| formula | space group | case | method | remark | surface energy [J/m2] |
|---|---|---|---|---|---|
| Zn2ZrY (110) | No. 123 | t_film = 7.2 Å | HSE06 | doubtful: it includes the strain energy of another functional's geometry | 1.38 |
| Au2RbPSe4 (010) | No. 23 | t_film = 12.0 Å | HSE06 | - | 0.07 |
| InAg6Sr2 (11-20) | No. 164 | t_film = 12.3 Å | PET-OMAD-S (machine-learned potential) | - | 0.78 |
| CdZn4SSe4 | I-4m2 | (100) surface, 8.0 Å film | r2SCAN+SOC | doubtful: it includes the strain energy of another functional's geometry | 0.41 |
| NiPtFe2 (10-10) | No. 166 | t_film = 5.3 Å | HSE06 | doubtful: it includes the strain energy of another functional's geometry | 1.74 |
| IrRu2 (10-10) | No. 164 | t_film = 9.4 Å | vdW-DF-cx | doubtful: it includes the strain energy of another functional's geometry | 3.49 |
| Al8CuRh2 (010) | No. 12 | t_film = 13.6 Å | LDA | doubtful: it includes the strain energy of another functional's geometry | 1.29 |
| Au4ZnGe | Fddd | (010) surface, 4.5 Å film | vdW-DF2 | doubtful: it includes the strain energy of another functional's geometry | 0.13 |
| AlCo2W (110) | No. 123 | t_film = 5.7 Å | SOGGA | doubtful: it includes the strain energy of another functional's geometry | 3.20 |
| CoZrC (10-10) | No. 189 | t_film = 10.3 Å | GGA-PBEsol | - | 2.54 |
| PtTiO4 (100) | No. 109 | t_film = 9.7 Å | vdW-DF2 | doubtful: it includes the strain energy of another functional's geometry | 1.15 |
| YScAgCu | P4mm | (110) surface, 4.8 Å film | vdW-DF-cx | doubtful: it includes the strain energy of another functional's geometry | 1.46 |
| BiIrP (001) | No. 14 | t_film = 8.8 Å | GGA-PBEsol | - | 1.23 |
| Zn2MgTe3 (100) | No. 119 | t_film = 4.4 Å | r2SCAN+D4 | - | 0.35 |
| Mo3WNbTa (100) | No. 11 | t_film = 13.5 Å | HSE06 | doubtful: it includes the strain energy of another functional's geometry | 3.18 |
| CuKTe (11-20) | No. 194 | t_film = 11.0 Å | BLYP | doubtful: it includes the strain energy of another functional's geometry | 0.19 |
| CrMoTa4 (110) | No. 123 | t_film = 8.9 Å | HSE06 | doubtful: it includes the strain energy of another functional's geometry | 2.75 |
| K5H3F2 (100) | No. 12 | t_film = 11.1 Å | SevenNet-0+D3(BJ) (machine-learned potential) | - | 0.50 |
| IrCo2Cu2Al5 | C2/m | (010) surface, 6.0 Å film | SevenNet-0 (machine-learned potential) | - | 1.49 |
| Sc2YLaO6 (110) | No. 31 | t_film = 9.3 Å | GGA-PBEsol | - | 1.79 |
| Au3Sc (100) | No. 59 | t_film = 4.8 Å | LDA | doubtful: it includes the strain energy of another functional's geometry | 1.32 |
| Zn2AgAu2Sr (10-10) | No. 164 | t_film = 11.6 Å | LDA | doubtful: it includes the strain energy of another functional's geometry | 1.19 |
| Al4Mg2Sr3 (010) | No. 12 | t_film = 7.2 Å | vdW-DF3-opt1 | doubtful: it includes the strain energy of another functional's geometry | 0.85 |
| BiLa3S2 (11-20) | No. 164 | t_film = 4.3 Å | r2SCAN+SOC | doubtful: it includes the strain energy of another functional's geometry | 0.89 |
| VMo11 | Immm | (001) surface, 13.2 Å film | GGA-PBEsol | - | 3.09 |
| CuGeSiP3 (010) | No. 8 | t_film = 3.7 Å | r²SCAN | - | 0.73 |
| RbTlCdSe2 | C2/m | (010) surface, 4.4 Å film | PET-OMat-S+D3(BJ) (machine-learned potential) | - | 0.34 |
| FeMn2 (100) | No. 12 | t_film = 17.3 Å | HISS | doubtful: it includes the strain energy of another functional's geometry | 2.90 |
| Al4Mo (100) | No. 87 | t_film = 6.5 Å | SevenNet-0 (machine-learned potential) | - | 1.51 |
| V3PO7 (11-20) | No. 160 | t_film = 4.0 Å | r²SCAN | - | 1.64 |
| Ga5Co2Ba (100) | No. 71 | t_film = 6.1 Å | r²SCAN | - | 1.09 |
| AlTa2C MAX phase (11-20) | No. 194 | t_film = 6.1 Å | PET-OMat-S (machine-learned potential) | - | 2.63 |